DFT results

orthorhombic hafnium zirconium nitride Hf<sub>2</sub>ZrN<sub>4</sub> in Cmcm, orthorhombic by DFT-r2SCAN → electron effective mass 0.41 m_e
monoclinic sodium rhenium bromide Na<sub>2</sub>ReBr<sub>6</sub> in P2<sub>1</sub>/c, monoclinic, carriers: electrons by HSE06 with spin-orbit coupling where it matters, over all directions (remark: without spin-orbit coupling) → electron effective mass 3.62 m_e
rhombohedral samarium silver oxide SmAgO<sub>2</sub> in R-3m, rhombohedral by HSE06 with spin-orbit coupling where it matters, over all directions (remark: without spin-orbit coupling) → electron effective mass 0.61 m_e
ZnCN2 in I-42d by HSE06 with spin-orbit coupling where it matters, over all directions → electron effective mass 0.79 m_e
chalcopyrite ZnSnP<sub>2</sub> by HSE06 with spin-orbit coupling where it matters, over all directions → electron effective mass 0.12 m_e
rhombohedral ZnGaAsS in R3m, rhombohedral by HSE06 with spin-orbit coupling where it matters, over all directions → electron effective mass 0.14 m_e
hexagonal indium aluminum oxide InAlO<sub>3</sub> in P6<sub>3</sub>/mmc, hexagonal by r²SCAN+rVV10, without spin-orbit coupling, over all directions → electron effective mass 0.30 m_e
chalcopyrite MgSnP<sub>2</sub> by HSE06 with spin-orbit coupling where it matters, over all directions → electron effective mass 0.18 m_e
CaSiTeO6 in P312 by HSE06 with spin-orbit coupling where it matters, over all directions → electron effective mass 0.56 m_e
olivine-type Cd2GeO4 in Pnma by r²SCAN+rVV10, without spin-orbit coupling, over all directions → electron effective mass 0.26 m_e [expt.: Cd2GeO4 (amorphous): electron mass 0.33 m_e]
baddeleyite-type NbON in P21/c by DFT-r2SCAN → electron effective mass 1.38 m_e
orthorhombic BeGeN<sub>2</sub> in Pna2<sub>1</sub>, orthorhombic, carriers: electrons by HSE06 with spin-orbit coupling where it matters, over all directions → electron effective mass 0.38 m_e
cubic indium aluminum phosphide InAl<sub>3</sub>P<sub>4</sub> in P-43m, cubic by DFT-r2SCAN → electron effective mass 0.46 m_e
rhombohedral scandium tungsten nitride ScWN<sub>3</sub> in R3c, rhombohedral by r²SCAN, without spin-orbit coupling, over all directions → electron effective mass 0.67 m_e
tetragonal Ga<sub>4</sub>SnSb<sub>2</sub>Te in I-42m, tetragonal by HSE06 with spin-orbit coupling where it matters, over all directions → electron effective mass 0.04 m_e
3R-AgInO<sub>2</sub> by HSE06 with spin-orbit coupling where it matters, over all directions → electron effective mass 0.33 m_e
chalcopyrite BeSiAs<sub>2</sub> in I-42d, tetragonal by HSE06 with spin-orbit coupling where it matters, over all directions → electron effective mass 0.36 m_e
YAlCO in P63mc by DFT-r2SCAN → electron effective mass 0.50 m_e
trigonal calcium magnesium phosphide CaMg<sub>2</sub>P<sub>2</sub> in P-3m1, trigonal by r²SCAN+rVV10, without spin-orbit coupling, over all directions → electron effective mass 0.43 m_e
cubic radium dysprosium niobium oxide Ra<sub>2</sub>DyNbO<sub>6</sub> in Fm-3m, cubic by HSE06 with spin-orbit coupling where it matters, over all directions (remark: without spin-orbit coupling) → electron effective mass 0.71 m_e
RbAlSi3O8 in P-1 by r²SCAN, without spin-orbit coupling, over all directions → electron effective mass 0.50 m_e
AgHg2GaSe4 in Cm by HSE06 with spin-orbit coupling where it matters, over all directions → electron effective mass 0.11 m_e
tetragonal thallium gallium telluride TlGaTe<sub>2</sub> in I4/mcm, tetragonal by r²SCAN, without spin-orbit coupling, over all directions → electron effective mass 0.37 m_e
orthorhombic Bi<sub>3</sub>B<sub>5</sub>O<sub>12</sub> in Pnma, orthorhombic by r²SCAN, without spin-orbit coupling, over all directions → electron effective mass 1.28 m_e